First-principles data

Q: What does DFT (PBEsol) give for trigonal Sc₃Zr₄Tc₁₆Zn in P3m1?
A: The mass density is 9.02 g cm⁻³, the energy relative to competing phases is 36 meV/atom and the electronic density of states at the Fermi level N(E_F) is 1.10 per eV per atom.